First-principles data

[DFT-LDA] PdSnS4 in C2/m, phosphorus substitutional on sulfur (PS) (next to 1 Pd and 2 Sn), on 1 of 36 sublattice sites: theoretical widest gap near the Fermi level = 0.268 eV, theoretical gap between filled and empty levels = 0.000 eV
[DFT (PBEsol)] GaAl7As4Sb4 in R3m, sulfur substitutional on antimony (SSb) (site 2 of 4), on 1 of 12 sublattice sites: theoretical widest gap near the Fermi level = 0.222 eV, theoretical gap between filled and empty levels = 0.000 eV
[r2SCAN meta-GGA] Ba2Mn2As2O in C2/m, chlorine substitutional on oxygen (ClO), on 1 of 4 sublattice sites: theoretical widest gap near the Fermi level = 1.093 eV, theoretical gap between filled and empty levels = 0.000 eV
[HSE06 hybrid DFT] Hg6SeTe5 in P2, neutral Te-on-Hg antisite (site 2 of 4), 24-atom cell: theoretical widest gap near the Fermi level = 0.325 eV, theoretical gap between filled and empty levels = 0.000 eV
[evGW0@r2SCAN] Ba3SrTa2O9 in P-3m1: theoretical widest gap near the Fermi level = 5.451 eV, theoretical gap between filled and empty levels = 5.451 eV
[SCAN+rVV10] MgC2 in P42/mnm, Ge substituting for Mg, 1 in 16 (remark: doubtful): theoretical widest gap near the Fermi level = 1.464 eV
[HSE06 hybrid DFT] Rb3KCu2P2 in Pm, neutral rubidium vacancy (VRb) (site 3 of 3), 32-site supercell: theoretical widest gap near the Fermi level = 1.513 eV, largest spin moment on one atom = 0.078 μB
[HSE06 hybrid DFT] In3Ga2Al3As8 in P222, neutral arsenic vacancy (VAs) (next to 2 Al, 1 Ga and 1 In), 32-site supercell: theoretical widest gap near the Fermi level = 0.487 eV, theoretical gap between filled and empty levels = 0.000 eV
[HSE06 hybrid DFT] Ba2LaNbO6 in C2/m: theoretical widest gap near the Fermi level = 4.638 eV, theoretical gap between filled and empty levels = 4.638 eV
[B3PW91] InGa5PAs5 in Pm, aluminum substitutional on gallium (AlGa) (site 4 of 5), on 1 of 10 sublattice sites: theoretical widest gap near the Fermi level = 1.665 eV, theoretical gap between filled and empty levels = 1.665 eV
[DFT (PBEsol)] FrAsTeO6 in P312, neutral oxygen vacancy (VO), 27-site supercell (remark: doubtful: the cell isn't fully relaxed): theoretical widest gap near the Fermi level = 2.269 eV, theoretical gap between filled and empty levels = 2.269 eV
[HSE06 hybrid DFT] ordered Mg0.625Zn0.375O in P2/m, gallium substitutional on magnesium (GaMg) (site 3 of 3), on 1 of 10 sublattice sites: theoretical widest gap near the Fermi level = 3.811 eV, theoretical gap between filled and empty levels = 0.000 eV
[MS1] MgCd3Zn2O6 in R3, neutral O vacancy (site 1 of 4), 24-atom cell: theoretical widest gap near the Fermi level = 0.877 eV, theoretical gap between filled and empty levels = 0.877 eV
[DD-PBE0] Rb5AgO2Te in P4/mmm: theoretical widest gap near the Fermi level = 3.609 eV, theoretical gap between filled and empty levels = 3.609 eV
[B1WC] RbBr4 in P1, sodium substitutional on rubidium (NaRb) (9-fold site), on 1 of 6 sublattice sites: theoretical widest gap near the Fermi level = 3.110 eV, theoretical gap between filled and empty levels = 3.110 eV
[HSE06 hybrid DFT] Cd6SSe2Te3 in Cm: theoretical widest gap near the Fermi level = 1.188 eV, theoretical gap between filled and empty levels = 1.188 eV